Al on Hf's site in a stack of monoclinic HfO2(010) between TiN(001) electrodes (monoclinic HfO2 region, 5.7 Å away from the last atomic plane of the electrode at interface 1, bonded to 6×O, 9.4×10¹³ cm⁻²) was studied in hybrid DFT (HSE06) (remark: one site in one model; includes another atom's leaving its site; the charge is unsure), where its q at E_F of the electrode equals -1 e.
Within LAK, an O vacancy in a stack of monoclinic ZrO2(010) between TiN(001) electrodes (9.9 Å from the electrode's outer plane at interface 2, in the monoclinic ZrO2, at a site bonded to 3 Zr, 9.2×10¹³ per cm²) (remark: one site in one model) is found to have a q at E_F of the electrode of 0.00 e and a number of electrons transferred from the defect to the electrode (Bader) of 0.00.